{"compound": "InGaZnO4 in the amorphous phase", "system": "In atom (bonded to 6 O; 2.85 Å from the defect) at interstitial H (charge -1; as a hydroxyl; nearest metals Ga at 2.6 Å, Zn at 2.6 Å, Zn at 2.8 Å, In at 2.9 Å and In at 3.1 Å)", "method": "r²SCAN", "remark": "such values missed their lab check, which had only other elements; a learned potential made the glass; metals trap two of the electrons, and in HSE06 such forms are almost never as stable as charge +1", "C_Q (e²qQ/h) of ¹¹⁵In [MHz]": 164, "electric field gradient asymmetry parameter": 0.55}